{"compound": "Au2SrBa4O8", "space_group": "#139", "system": "neutral interstitial H, 60-atom supercell, elemental reference states", "method": "PET-OMat-S+D3(BJ) (machine-learned potential)", "energy of formation [eV]": 1.16}